First-principles data

With HSE06, we obtain for Al-site Li (LiAl) in AlN (aluminum nitride) (charge 0, spin 1, about Cs symmetry, nucleus: N with 3 Al at 1.89 to 1.91 Å and 1 Li at 2.20 Å, with the most spin, mean of 2 alike) a ¹⁴N A-tensor eigenvalue of smallest magnitude of -6.68 MHz, a nitrogen-14 hyperfine interaction tensor eigenvalue with the middle absolute value of -7.06 MHz, an A(¹⁴N) principal value (largest in magnitude) of 44.5 MHz and a core-polarization contribution to the ¹⁴N isotropic hyperfine coupling constant of -17.0 MHz.